DFT results

cubic Cd1 Na2 Si1 (F-43m), (110) slab, thickness t = 4.9 Å by PBEsol (remark: doubtful: it includes the strain energy of another functional's geometry) -> surface formation energy 0.31 J/m^2
Au2Ni3Sn2 (C2/m), (001) surface, 5.0 Å film by AM05 (remark: doubtful: it includes the strain energy of another functional's geometry) -> surface formation energy 1.15 J/m^2
GaAl5As6 (C2/m), (100) surface, 13.4 Å film by r2SCAN (remark: doubtful: it includes the strain energy of another functional's geometry) -> surface formation energy 0.62 J/m^2
B1 CdO, (001) slab, thickness t = 11.8 Å by PBEsol -> surface formation energy 0.68 J/m^2 [lab value: CdO (Fm-3m): mean surface energy = 0.5 J/m² (rough surface enthalpy from heat of dissolution of powder, heat of solution calorimetry)]
hexagonal Ag1 In1 (P-6m2), (11-20) slab, thickness t = 7.9 Å by PBEsol -> surface formation energy 0.55 J/m^2
B1 NaF, (001) slab, thickness t = 6.9 Å by LDA (remark: doubtful: it includes the strain energy of another functional's geometry) -> surface formation energy 0.41 J/m^2
θ-Al2Cu, (100) slab, thickness t = 15.2 Å by EAM (force field) -> surface formation energy 1.31 J/m^2
tetragonal Co2 Fe1 Ni1 (P4/mmm), (110) slab, thickness t = 3.5 Å by LDA (remark: doubtful: it includes the strain energy of another functional's geometry) -> surface formation energy 3.26 J/m^2
tetragonal Br2 Cs2 I4 Sn1 (I4/mmm), (101) slab, thickness t = 20.5 Å by vdW-DF2 (remark: doubtful: it includes the strain energy of another functional's geometry) -> surface formation energy 0.16 J/m^2
TiO2 (Pnma), (010) surface, 7.5 Å film by Buckingham (force field) -> surface formation energy 0.89 J/m^2 [lab value: TiO2 (rutile, P42/mnm): mean surface energy = 2.2 J/m² (surface enthalpy)]
orthorhombic Al2 As2 In3 Sb3 (Imm2), (100) slab, thickness t = 4.4 Å by r2SCAN (remark: doubtful: it includes the strain energy of another functional's geometry) -> surface formation energy 0.46 J/m^2
monoclinic Co1 Cu1 (C2/m), (100) slab, thickness t = 8.2 Å by EAM (force field) -> surface formation energy 1.69 J/m^2